Computed values

With DFT (r2SCAN), we obtain for Cd<sub>3</sub>Ag<sub>4</sub>Mg in Im-3m, cubic a ΔE<sub>f</sub> of -0.10 eV per atom. With DFT (r2SCAN), we obtain for Cu5AlSi in Cm a ΔE<sub>f</sub> of -0.12 eV per atom.